Computed values

Q: What does HISS give for C2H3P5O2 (No. 19)?
A: The computed lowest direct bandgap is 2.298 eV and the directionally averaged hole effective mass (harmonic mean) is 2.100 m0.